Simulation summary

The neutral point defect V_S (site 2 of 5) in Hf₃ZrS₅Se₃ [Pm] (24-atom cell) was studied in PW91 (remark: doubtful: the moment doesn't fit the electron count, so bands are partly filled on this k-mesh), where its total spin magnetic moment of the cell equals 1.525 μ_B and its largest single-site spin moment (m_max) equals 0.218 μ_B.
The point defect N_O in AlOCl [Pmmn] (1 in 8) was studied in rev-vdW-DF2, where its total spin magnetic moment of the cell equals 0.999 μ_B and its largest single-site spin moment (m_max) equals 0.454 μ_B.